First-principles data

- Si(111)(2×2) + 1.3 H/nm², adsorbed on the bare adatom–rest-atom surface, cell area 1.53 nm²: r²SCAN+rVV10 (remark: from a provisional projection) mean ICOHP per H–Si bond, added H with 1 Si neighbours -5.96 eV, mean ICOBI per H–Si bond, added H with 1 Si neighbours 0.94
- Si0.5Ge0.5(100)-(2×1), with one H on each dimer atom, after adsorbing 1.6 HF per nm², cell area 1.23 nm²: r²SCAN+rVV10 (remark: a rebuilt layer, which a real surface needn't reach; from a provisional projection; one random arrangement of the alloy) mean ICOHP per H–Si bond, added H with 1 Si neighbours -5.99 eV, mean ICOBI per H–Si bond, added H with 1 Si neighbours 0.94